First-principles data

GGA-PBE gives an isolated sheet of Ga6Te3SeS2 (remark: doubtful) an E_vac − E_CBM of 3.9 eV.
PBE0@PBE gives an isolated sheet of In4Te2SeS (remark: doubtful) an E_vac − E_CBM of 3.6 eV.